Calculated properties

When titanium orthosilicate in I4_1md (+0.75% biaxial strain parallel to (100)) is calculated with LDA, the theoretical band gap E_g is 1.37 eV. When a two-dimensional crystal of Hg6Si2O7 (+2.4% uniaxial strain along the shortest lattice vector) is calculated with PBE, the theoretical direct band gap is 2.252 eV. We ran PBEsol on Ca3Mn2O7 (calcium manganese oxide) in Cmcm (-2.4% biaxial strain parallel to (001)) and found that its longest Mn bond length in the first coordination shell is 1.882 Å and its lattice strain Δd/d_0 of the (001) planes is 1.814 %. We ran PET-OMAD-S (machine-learned potential) on elemental rubidium in Im-3m and found that its second-order elastic constant C11 is 4.36 GPa, its second-order elastic constant C12 is 4.27 GPa and its second-order elastic constant C44 is 1.75 GPa. Experimentally, it has a C11 of 2.96 GPa (single crystal, 298 K), a C12 of 2.45 GPa (single crystal, 298 K) and a C44 of 1.71 GPa (cubic, single crystal, 170 K).